Computed values

formula	symmetry	functional	Re-site μ_spin magnitude (incl. SOC) [μ_B]
Ag3ReCl2F6	C2/m	DFT-r2SCAN	0.92